Relaxed structures from a DFT study of atomic Cl adsorbed on Si-terminated NiSi2(111) precovered with 7.8 O per nm²

They can include metastable forms and reference structures, such as a clean host or a free molecule. Learned potentials proposed many of the starting structures, and made any amorphous part.

A slab (ClNi36O9Si72), relaxed in rev-vdW-DF2 with the first 54 atoms held:
118
Lattice="11.5344 0 0 -5.7672 9.9891 0 0 0 25" pbc="T T F"
Si 0 2.22 6
Si 3.845 2.22 6
Si 7.69 2.22 6
Si -1.922 5.55 6
Si 1.922 5.55 6
Si 5.767 5.55 6
Si -3.845 8.879 6
Si 0 8.879 6
Si 3.845 8.879 6
Ni 1.922 1.11 6.785
Ni 5.767 1.11 6.785
Ni 9.612 1.11 6.785
Ni 0 4.44 6.785
Ni 3.845 4.44 6.785
Ni 7.69 4.44 6.785
Ni -1.922 7.769 6.785
Ni 1.922 7.769 6.785
Ni 5.767 7.769 6.785
Si 0 0 7.57
Si 3.845 0 7.57
Si 7.69 0 7.57
Si -1.922 3.33 7.57
Si 1.922 3.33 7.57
Si 5.767 3.33 7.57
Si -3.845 6.659 7.57
Si 0 6.659 7.57
Si 3.845 6.659 7.57
Si 1.922 1.11 9.139
Si 5.767 1.11 9.139
Si 9.612 1.11 9.139
Si 0 4.44 9.139
Si 3.845 4.44 9.139
Si 7.69 4.44 9.139
Si -1.922 7.769 9.139
Si 1.922 7.769 9.139
Si 5.767 7.769 9.139
Ni 0 0 9.924
Ni 3.845 0 9.924
Ni 7.69 0 9.924
Ni -1.922 3.33 9.924
Ni 1.922 3.33 9.924
Ni 5.767 3.33 9.924
Ni -3.845 6.659 9.924
Ni 0 6.659 9.924
Ni 3.845 6.659 9.924
Si 0 2.22 10.709
Si 3.845 2.22 10.709
Si 7.69 2.22 10.709
Si -1.922 5.55 10.709
Si 1.922 5.55 10.709
Si 5.767 5.55 10.709
Si -3.845 8.879 10.709
Si 0 8.879 10.709
Si 3.845 8.879 10.709
Si 7.709 0.002 12.279
Si -1.886 3.339 12.276
Si 1.94 3.291 12.3
Si 5.779 3.343 12.285
Si 0.023 6.634 12.262
Si -3.801 6.653 12.282
Si 3.849 6.667 12.266
Si -5.746 9.974 12.297
Si -1.907 9.977 12.294
Ni 7.735 2.232 13.019
Ni 1.941 5.512 13.011
Ni 5.779 5.586 13.013
Ni 0.02 8.841 13.015
Ni 3.849 8.888 13.049
Ni -0.012 2.202 13.077
Ni 3.889 2.211 13.12
Ni -1.867 5.544 13.109
Ni -3.815 8.84 13.078
Si 5.821 1.066 13.747
Si 7.687 4.453 13.789
Si 1.945 7.75 13.849
Si 1.93 1.091 13.871
Si 3.89 4.463 13.873
Si -1.871 7.779 13.947
Si 5.748 7.778 13.906
Si 9.627 1.101 13.973
Si 0.026 4.402 13.988
Si 1.899 5.545 15.334
Si 7.794 2.303 15.392
Si 5.776 5.661 15.444
Si -3.843 8.854 15.447
Si 0.076 8.872 15.412
Si 0.052 2.228 15.499
Si 3.75 2.381 15.539
Si -1.844 5.616 15.499
Si 3.762 8.894 15.477
Ni 5.914 1.047 15.924
Ni 7.734 4.565 15.997
Ni 2 1.116 16.122
Ni 3.794 4.697 16.129
Ni 1.908 7.676 16.122
Ni 5.751 7.887 16.188
Ni 9.68 1.121 16.274
Ni 0.03 4.51 16.341
Ni -1.961 7.809 16.269
Si 3.919 0.013 16.813
O 5.023 2.68 16.774
Si -1.925 3.453 16.883
Si 7.587 6.688 16.988
Si 3.857 6.798 17.091
Si -5.727 9.987 17.084
Si 0.135 6.719 17.171
Si 2.611 3.902 17.817
O 1.234 0.648 17.948
O 8.381 0.657 17.896
O -1.069 7.342 18.028
O 1.062 4.106 18.072
Si 7.732 2.061 18.182
O 4.375 0.598 18.325
Si 4.805 2.178 18.37
O 8.801 3.299 18.378
O 3.587 3.11 18.937
O 6.324 2.342 18.983
Cl 3.861 6.929 19.188

A slab (ClNi36O9Si72), relaxed in rev-vdW-DF2 with the first 54 atoms held:
118
Lattice="11.5344 0 0 -5.7672 9.9891 0 0 0 25" pbc="T T F"
Si 0 2.22 6
Si 3.845 2.22 6
Si 7.69 2.22 6
Si -1.922 5.55 6
Si 1.922 5.55 6
Si 5.767 5.55 6
Si -3.845 8.879 6
Si 0 8.879 6
Si 3.845 8.879 6
Ni 1.922 1.11 6.785
Ni 5.767 1.11 6.785
Ni 9.612 1.11 6.785
Ni 0 4.44 6.785
Ni 3.845 4.44 6.785
Ni 7.69 4.44 6.785
Ni -1.922 7.769 6.785
Ni 1.922 7.769 6.785
Ni 5.767 7.769 6.785
Si 0 0 7.57
Si 3.845 0 7.57
Si 7.69 0 7.57
Si -1.922 3.33 7.57
Si 1.922 3.33 7.57
Si 5.767 3.33 7.57
Si -3.845 6.659 7.57
Si 0 6.659 7.57
Si 3.845 6.659 7.57
Si 1.922 1.11 9.139
Si 5.767 1.11 9.139
Si 9.612 1.11 9.139
Si 0 4.44 9.139
Si 3.845 4.44 9.139
Si 7.69 4.44 9.139
Si -1.922 7.769 9.139
Si 1.922 7.769 9.139
Si 5.767 7.769 9.139
Ni 0 0 9.924
Ni 3.845 0 9.924
Ni 7.69 0 9.924
Ni -1.922 3.33 9.924
Ni 1.922 3.33 9.924
Ni 5.767 3.33 9.924
Ni -3.845 6.659 9.924
Ni 0 6.659 9.924
Ni 3.845 6.659 9.924
Si 0 2.22 10.709
Si 3.845 2.22 10.709
Si 7.69 2.22 10.709
Si -1.922 5.55 10.709
Si 1.922 5.55 10.709
Si 5.767 5.55 10.709
Si -3.845 8.879 10.709
Si 0 8.879 10.709
Si 3.845 8.879 10.709
Si 5.779 3.3 12.292
Si -1.905 3.35 12.275
Si 1.918 3.37 12.294
Si -3.805 6.607 12.328
Si 3.874 6.637 12.294
Si 0.016 6.688 12.276
Si -1.932 9.945 12.289
Si 5.785 9.949 12.305
Si 1.94 9.973 12.268
Ni -0.003 2.233 13.029
Ni 3.808 2.171 12.977
Ni 7.725 2.204 12.992
Ni 5.797 5.501 13.014
Ni 3.849 8.852 13.005
Ni -1.828 5.529 13.092
Ni 1.901 5.622 13.085
Ni -3.847 8.823 13.085
Ni 0.018 8.905 13.102
Si 1.897 1.083 13.842
Si 9.643 1.085 13.82
Si 3.853 4.43 13.762
Si 5.76 1.153 13.858
Si 7.732 4.43 13.902
Si -1.895 7.741 13.88
Si 5.728 7.673 13.927
Si 0.067 4.421 14.045
Si 1.944 7.827 14.001
Si 7.796 2.115 15.312
Si 3.791 2.155 15.324
Si 3.845 8.817 15.393
Si 0.064 2.269 15.461
Si 2.036 5.718 15.477
Si -3.881 8.716 15.486
Si 0.075 8.89 15.538
Si -1.723 5.458 15.567
Ni 3.788 4.337 15.987
Ni 1.9 1 16.068
Ni 9.808 1.019 16.061
Ni 5.867 1.089 16.119
Ni -1.881 7.732 16.137
Ni 7.921 4.342 16.167
Ni 5.711 7.673 16.227
Ni 0.372 4.44 16.402
Ni 1.991 7.859 16.39
Si 5.808 3.828 16.578
Si -1.915 9.966 16.784
Si 7.582 6.5 16.934
Si 0.019 6.697 17.006
Si 4.024 6.354 17.116
Si 5.73 9.788 17.082
Si 9.101 2.792 17.378
O 5.714 2.484 17.605
O 1.105 0.57 17.887
O 1.485 3.93 17.985
O 1.926 9.001 18.05
Si 7.177 0.509 18.206
Si 3.055 4.139 18.21
O 3.833 0.521 18.348
O 8.376 1.661 18.375
O 3.544 5.707 18.612
Si 4.797 1.759 18.812
Cl -3.549 6.738 18.975
O 3.849 3.035 19.235
O 6.091 0.948 19.45

A slab (ClNi36O9Si72), relaxed in rev-vdW-DF2 with the first 54 atoms held:
118
Lattice="11.5344 0 0 -5.7672 9.9891 0 0 0 25" pbc="T T F"
Si 0 2.22 6
Si 3.845 2.22 6
Si 7.69 2.22 6
Si -1.922 5.55 6
Si 1.922 5.55 6
Si 5.767 5.55 6
Si -3.845 8.879 6
Si 0 8.879 6
Si 3.845 8.879 6
Ni 1.922 1.11 6.785
Ni 5.767 1.11 6.785
Ni 9.612 1.11 6.785
Ni 0 4.44 6.785
Ni 3.845 4.44 6.785
Ni 7.69 4.44 6.785
Ni -1.922 7.769 6.785
Ni 1.922 7.769 6.785
Ni 5.767 7.769 6.785
Si 0 0 7.57
Si 3.845 0 7.57
Si 7.69 0 7.57
Si -1.922 3.33 7.57
Si 1.922 3.33 7.57
Si 5.767 3.33 7.57
Si -3.845 6.659 7.57
Si 0 6.659 7.57
Si 3.845 6.659 7.57
Si 1.922 1.11 9.139
Si 5.767 1.11 9.139
Si 9.612 1.11 9.139
Si 0 4.44 9.139
Si 3.845 4.44 9.139
Si 7.69 4.44 9.139
Si -1.922 7.769 9.139
Si 1.922 7.769 9.139
Si 5.767 7.769 9.139
Ni 0 0 9.924
Ni 3.845 0 9.924
Ni 7.69 0 9.924
Ni -1.922 3.33 9.924
Ni 1.922 3.33 9.924
Ni 5.767 3.33 9.924
Ni -3.845 6.659 9.924
Ni 0 6.659 9.924
Ni 3.845 6.659 9.924
Si 0 2.22 10.709
Si 3.845 2.22 10.709
Si 7.69 2.22 10.709
Si -1.922 5.55 10.709
Si 1.922 5.55 10.709
Si 5.767 5.55 10.709
Si -3.845 8.879 10.709
Si 0 8.879 10.709
Si 3.845 8.879 10.709
Si 0.008 0.005 12.271
Si -1.896 3.322 12.275
Si 1.942 3.315 12.294
Si 5.778 3.298 12.285
Si 3.862 6.617 12.309
Si -3.837 6.664 12.282
Si 0.043 6.668 12.275
Si -1.884 9.988 12.282
Si 1.958 9.955 12.269
Ni 7.71 2.177 13.013
Ni -1.873 5.565 12.996
Ni 3.88 8.836 13.041
Ni -3.828 8.906 13.007
Ni 0.009 2.224 13.055
Ni 3.869 2.19 13.094
Ni 1.913 5.527 13.085
Ni 5.803 5.503 13.097
Ni 0.049 8.88 13.093
Si 7.759 4.394 13.732
Si 9.639 1.083 13.847
Si -1.919 7.779 13.79
Si 5.82 7.759 13.844
Si 1.908 1.109 13.906
Si 5.805 1.118 13.946
Si 3.838 4.424 13.924
Si 0.008 4.428 13.966
Si 1.943 7.739 13.974
Si 7.735 2.175 15.397
Si -1.836 5.623 15.362
Si 3.855 8.823 15.411
Si -3.847 8.966 15.434
Si -0.109 2.22 15.487
Si 3.817 2.236 15.471
Si 1.94 5.56 15.507
Si 5.76 5.592 15.464
Si 0.032 8.945 15.478
Ni 7.844 4.341 15.907
Ni -1.9 7.859 16.008
Ni 9.567 0.999 16.112
Ni 5.744 7.899 16.093
Ni 1.891 1.214 16.185
Ni 3.933 4.553 16.232
Ni 5.684 1.149 16.271
Ni 0.031 4.443 16.277
Ni 1.891 7.835 16.298
Si 5.856 3.326 16.827
O 6.939 6.06 16.751
Si -0.039 6.772 16.897
Si -0.013 0.057 17.029
Si -2.049 9.978 16.979
Si 7.779 0.029 17.132
Si 1.924 3.314 17.099
Si 4.304 6.781 17.535
O -1.424 4.061 17.84
O 6.601 0.663 18.018
O 3.11 3.953 17.986
O 2.879 7.348 17.976
O 6.397 3.925 18.306
Si -1.925 5.491 18.26
Si 6.693 5.539 18.342
O -0.771 6.635 18.447
O 5.368 6.363 18.802
O -3.351 5.812 19.004
Cl 11.468 0.111 19.118

A slab (ClNi36O9Si72), relaxed in rev-vdW-DF2 with the first 54 atoms held:
118
Lattice="11.5344 0 0 -5.7672 9.9891 0 0 0 25" pbc="T T F"
Si 0 2.22 6
Si 3.845 2.22 6
Si 7.69 2.22 6
Si -1.922 5.55 6
Si 1.922 5.55 6
Si 5.767 5.55 6
Si -3.845 8.879 6
Si 0 8.879 6
Si 3.845 8.879 6
Ni 1.922 1.11 6.785
Ni 5.767 1.11 6.785
Ni 9.612 1.11 6.785
Ni 0 4.44 6.785
Ni 3.845 4.44 6.785
Ni 7.69 4.44 6.785
Ni -1.922 7.769 6.785
Ni 1.922 7.769 6.785
Ni 5.767 7.769 6.785
Si 0 0 7.57
Si 3.845 0 7.57
Si 7.69 0 7.57
Si -1.922 3.33 7.57
Si 1.922 3.33 7.57
Si 5.767 3.33 7.57
Si -3.845 6.659 7.57
Si 0 6.659 7.57
Si 3.845 6.659 7.57
Si 1.922 1.11 9.139
Si 5.767 1.11 9.139
Si 9.612 1.11 9.139
Si 0 4.44 9.139
Si 3.845 4.44 9.139
Si 7.69 4.44 9.139
Si -1.922 7.769 9.139
Si 1.922 7.769 9.139
Si 5.767 7.769 9.139
Ni 0 0 9.924
Ni 3.845 0 9.924
Ni 7.69 0 9.924
Ni -1.922 3.33 9.924
Ni 1.922 3.33 9.924
Ni 5.767 3.33 9.924
Ni -3.845 6.659 9.924
Ni 0 6.659 9.924
Ni 3.845 6.659 9.924
Si 0 2.22 10.709
Si 3.845 2.22 10.709
Si 7.69 2.22 10.709
Si -1.922 5.55 10.709
Si 1.922 5.55 10.709
Si 5.767 5.55 10.709
Si -3.845 8.879 10.709
Si 0 8.879 10.709
Si 3.845 8.879 10.709
Si -1.9 3.317 12.283
Si 1.911 3.347 12.3
Si 5.795 3.307 12.282
Si -3.812 6.613 12.299
Si 3.862 6.645 12.291
Si 0.018 6.661 12.278
Si 5.764 9.927 12.314
Si -1.926 9.967 12.281
Si 1.967 9.958 12.29
Ni 0.007 2.189 13.043
Ni 3.838 2.183 12.99
Ni 7.719 2.207 12.998
Ni 5.81 5.529 12.966
Ni 0.023 8.891 13.027
Ni -1.859 5.485 13.098
Ni 1.89 5.592 13.123
Ni -3.858 8.84 13.057
Ni 3.86 8.813 13.138
Si 3.905 4.433 13.645
Si -1.895 7.753 13.714
Si 1.937 1.078 13.817
Si 9.628 1.082 13.832
Si 5.769 1.14 13.851
Si 0.054 4.356 14.04
Si 7.649 4.443 13.962
Si 5.766 7.617 14.073
Si 1.899 7.827 14.073
Si 7.776 2.227 15.333
Si -1.76 5.556 15.443
Si 0.083 2.197 15.482
Si 3.849 2.312 15.47
Si -3.896 8.756 15.473
Si 0.056 9.01 15.469
Si 1.804 5.761 15.55
Si 3.919 8.742 15.595
Ni 3.658 4.529 15.807
Ni -1.867 7.875 15.909
Ni 1.989 1.011 16.044
Ni 9.737 0.988 16.019
Ni 5.84 1.28 16.109
Ni 7.969 4.436 16.246
Si 5.773 5.205 16.157
Ni 0.121 4.364 16.443
Ni 5.742 7.556 16.476
Ni 1.859 7.942 16.492
Si 3.96 0.077 16.828
Si -5.644 9.93 16.943
Si 9.611 3.106 17.023
Si 3.683 6.511 17.124
Si -0.355 6.597 17.266
Si -3.108 6.541 17.392
O 6.254 4.206 17.494
Si 7.493 0.95 17.851
O 9.032 1.741 17.926
Si 5.56 2.697 17.898
O 1.411 3.739 17.929
O 7.024 7.089 17.939
O 1.908 9.356 17.93
Si 2.962 4.112 17.953
O -1.706 6.514 18.345
O 3.337 5.664 18.532
O 4.104 3.075 18.594
O 6.598 1.893 18.922
Cl -1.937 9.799 18.884

A slab (Ni36O9Si72), relaxed in rev-vdW-DF2 with the first 54 atoms held:
117
Lattice="11.5344 0 0 -5.7672 9.9891 0 0 0 25" pbc="T T F"
Si 0 2.22 6
Si 3.845 2.22 6
Si 7.69 2.22 6
Si -1.922 5.55 6
Si 1.922 5.55 6
Si 5.767 5.55 6
Si -3.845 8.879 6
Si 0 8.879 6
Si 3.845 8.879 6
Ni 1.922 1.11 6.785
Ni 5.767 1.11 6.785
Ni 9.612 1.11 6.785
Ni 0 4.44 6.785
Ni 3.845 4.44 6.785
Ni 7.69 4.44 6.785
Ni -1.922 7.769 6.785
Ni 1.922 7.769 6.785
Ni 5.767 7.769 6.785
Si 0 0 7.57
Si 3.845 0 7.57
Si 7.69 0 7.57
Si -1.922 3.33 7.57
Si 1.922 3.33 7.57
Si 5.767 3.33 7.57
Si -3.845 6.659 7.57
Si 0 6.659 7.57
Si 3.845 6.659 7.57
Si 1.922 1.11 9.139
Si 5.767 1.11 9.139
Si 9.612 1.11 9.139
Si 0 4.44 9.139
Si 3.845 4.44 9.139
Si 7.69 4.44 9.139
Si -1.922 7.769 9.139
Si 1.922 7.769 9.139
Si 5.767 7.769 9.139
Ni 0 0 9.924
Ni 3.845 0 9.924
Ni 7.69 0 9.924
Ni -1.922 3.33 9.924
Ni 1.922 3.33 9.924
Ni 5.767 3.33 9.924
Ni -3.845 6.659 9.924
Ni 0 6.659 9.924
Ni 3.845 6.659 9.924
Si 0 2.22 10.709
Si 3.845 2.22 10.709
Si 7.69 2.22 10.709
Si -1.922 5.55 10.709
Si 1.922 5.55 10.709
Si 5.767 5.55 10.709
Si -3.845 8.879 10.709
Si 0 8.879 10.709
Si 3.845 8.879 10.709
Si -1.895 3.334 12.289
Si 1.914 3.346 12.302
Si 5.802 3.311 12.271
Si -3.808 6.629 12.295
Si 3.858 6.648 12.299
Si 0.031 6.654 12.294
Si 5.758 9.94 12.308
Si -1.931 9.962 12.271
Si 1.962 9.967 12.282
Ni 3.848 2.176 12.985
Ni 7.723 2.216 13.001
Ni 5.815 5.54 12.964
Ni -3.869 8.852 13.04
Ni 0.022 8.89 13.011
Ni 0.01 2.2 13.054
Ni -1.859 5.512 13.111
Ni 3.851 8.824 13.132
Ni 1.914 5.575 13.189
Si 3.941 4.408 13.639
Si 1.937 1.082 13.847
Si 5.772 1.136 13.839
Si 9.624 1.092 13.835
Si -1.9 7.782 13.778
Si 7.651 4.457 13.947
Si 0.033 4.372 14.055
Si 5.762 7.637 14.067
Si 1.881 7.842 14.072
Si 7.731 2.24 15.336
Si 3.789 2.32 15.438
Si -3.923 8.779 15.437
Si 0.004 9.031 15.431
Si 0.046 2.224 15.5
Si -1.821 5.586 15.463
Si 1.703 5.825 15.611
Si 3.893 8.768 15.581
Ni 3.546 4.563 15.771
Ni 9.703 1.008 16.025
Ni -1.91 7.907 15.99
Ni 1.94 1.026 16.086
Ni 5.784 1.292 16.103
Si 5.687 5.232 16.107
Ni 7.887 4.459 16.234
Ni 0.039 4.4 16.466
Ni 5.699 7.572 16.468
Ni 1.83 8 16.475
Si 3.913 0.093 16.854
Si -5.67 9.932 16.94
Si 9.542 3.133 17.007
Si 3.638 6.543 17.103
Si -3.174 6.551 17.433
Si -0.477 6.611 17.352
O 6.153 4.231 17.452
Si 7.447 0.982 17.841
O 8.981 1.774 17.934
Si 5.474 2.72 17.864
O 1.329 3.783 17.949
Si 2.884 4.138 17.934
O 1.849 9.389 17.929
O 6.958 7.119 17.953
O -1.815 6.432 18.435
O 3.308 5.678 18.505
O 4.017 3.081 18.565
O 6.52 1.923 18.886
